Crystal & Space group & Method & Mean K Bader volume [Å^3] & Mean Pu Bader volume [Å^3] & Mean Ir Bader volume [Å^3] & Mean O Bader volume [Å^3] \\
\hline
KPuIrO6 & Imma & r2SCAN+U & 23.9 & 14.2 & 11.0 & 15.5 \\